Computed values

r²SCAN0 run on Al2InGaO6 [No. 146] finished: computed band gap E_g = 6.05 eV
PBE run on Co2Al5 (110) surface [No. 12], 10.4 Å thick layer finished: near-Fermi-level density of states (DOS, window half-width ≈ 0.2 eV) = 0.603 states/eV per atom
LDA run on Al4P3N [No. 215], Ge_P defect, site fraction 1/12 (remark: doubtful: the moment doesn't fit the electron count, so bands are partly filled on this k-mesh) finished: net μ_spin per cell = 0.830 Bohr magnetons, maximum site-projected spin moment = 0.286 Bohr magnetons
PET-OMat-S (machine-learned potential) run on WTiC2 [No. 187], V_Ti^{0} defect, 32-atom supercell, referenced to the pure elements finished: formation energy E_f = 5.08 eV
PBE run on Zr4CN [Cmmm], (010) surface, 11.5 Å film finished: near-Fermi-level density of states (DOS, window half-width ≈ 0.2 eV) = 0.775 states/eV per atom
LDA run on In4Te2SeS, two-dimensional (2D) nanosheet (remark: doubtful: it includes the strain energy of another functional's geometry) finished: ΔE_mix vs. isostructural 2D In4Se3S and 2D In4Te3S = 0.012 meV per atom
SevenNet-l3i5 (machine-learned potential) run on GdY5 [No. 38] finished: bulk modulus = 39 GPa
MACE-MPA-0 (machine-learned potential) run on Hf5C2N3 [No. 12], S_N defect (site 2 of 2), site fraction 1/9 finished: substitution energy = 1.51 eV
PBEsol run on Cs2Ga2Cl3F3 [No. 160] finished: E_form = -2.11 eV/atom
PBE+D3(BJ) run on BiSbS3 [No. 11], two-dimensional (2D) nanosheet, 2L finished: cleavage energy = 0.35 J/m^2
GLLB-SC run on SnS (110) surface [No. 62], 9.4 Å thick layer finished: computed band gap E_g = 1.35 eV [experiment: bulk SnS (orthorhombic, Pnma): band gap 1.09 eV (300 K)]
PBEsol run on Ti5CN4 [No. 12], C_N^{0} defect (site 2 of 2), 30 atoms/cell finished: near-Fermi-level density of states (DOS, window half-width ≈ 0.4 eV) = 0.344 states/eV per atom
r2SCAN run on CdSnSiGeO7 [P1] finished: electron band mass = 0.31 m_e
AM05 run on ordered Sn0.25Si0.25Ge0.5 [No. 156], Sb_Sn defect, 25% Sb-doped (remark: doubtful) finished: near-Fermi-level density of states (DOS, window half-width ≈ 0.4 eV) = 0.237 states/eV per atom
PBEsol run on ReFe3 (0001) surface [No. 194], 8.0 Å thick layer (remark: doubtful) finished: electron work function = 5.27 eV
PBEsol run on ZrO2 (001) surface [No. 62], 4.8 Å thick layer finished: γ_surf = 0.84 J/m^2 [experiment: ZrO2 (amorphous): mean surface energy 0.5 J/m² (surface in air, drop solution calorimetry)]
PBEsol run on K2PtCl4 [No. 123], Se_Cl defect, site fraction 1/16 (remark: doubtful: it includes the strain energy of another functional's geometry) finished: substitution energy = 2.16 eV
PBEsol run on rutile HfO2 [No. 136] finished: computed band gap E_g = 3.83 eV [experiment: HfO2 (phase not stated): band gap 5.8 eV]
r2SCAN run on ordered Ba0.2Sr0.8 [No. 166] finished: computed band gap E_g = 0.00 eV
rev-vdW-DF2 run on Sc2Ge2Te5 [No. 164], Ge_Te^{0} defect (next to 6 Ge), 36 atoms/cell finished: average nearest-neighbor outward relaxation at the defect site = -0.263 angstrom, maximum change in position of a host atom = 0.265 angstrom
PBE run on SnGe2 [P3m1], (11-20) surface, 4.2 Å film, hydrogen-capped (remark: doubtful: it includes the strain energy of another functional's geometry) finished: γ (relative to bulk and molecular H2) = 0.370 J/m^2
SCAN run on L10 PdZn, Zn_Pd^{0} defect, Zn-rich limit, 32-atom supercell (remark: doubtful: it includes the strain energy of another functional's geometry) finished: formation energy E_f = 0.25 eV
PET-OMat-S+D3(BJ) (machine-learned potential) run on orthorhombic MgSiN2 [No. 33] finished: E_form = -1.36 eV/atom
LDA run on Hf4Se5S3, sheet (remark: doubtful: the cell and its end members may not have kept one structure) finished: ΔE_mix vs. isostructural 2D HfS2 and 2D HfSe2 = 0.616 meV per atom